First-principles data

| formula | symmetry | case | theory | result |
|---|---|---|---|---|
| Pd5CuSe8 | I-4m2 | Cu_Pd^{×} (6-fold site), 28-atom simulation cell | r²SCAN+D3(BJ)-ATM | density of states within about 0.4 eV of the Fermi level 0.503 states/eV per atom |
| PbSbO2I | Cmcm | - | AM05 | electron effective mass 0.38 electron masses |
| RuRhZnSn | F-43m | v_Sn^{×}, 32-atom simulation cell | DFT-r2SCAN | density of states within about 0.4 eV of the Fermi level 0.612 states/eV per atom |
| TiPdSi2 | P4/mmm | - | DFT-PBEsol | density of states within about 0.4 eV of the Fermi level 0.517 states/eV per atom; shear modulus (Hill average) 24.20 GPa; Young's modulus (Hill average) 69.25 GPa; elastic constant C11 185.4 GPa; elastic constant C12 181.3 GPa; elastic constant C13 131.9 GPa |
| Sr4PbO6 | R-3c | - | DFT-r2SCAN | formation energy -2.53 eV per atom |
| HfTiC2 | R3m | N_C (site 8 of 8), N doping level: 12.5% | BEEF-vdW | density of states within about 0.4 eV of the Fermi level 0.181 states/eV per atom |
| MoPt2Si2Ge | - | thin film exposing the (010) face, ~9 Å thick, indexed on the ordered crystal's axes | DFT-PBEsol | work function 4.24 eV |
| MoPd3(11-20) | R-3m | 11.0 Å slab | HISS | work function 4.47 eV |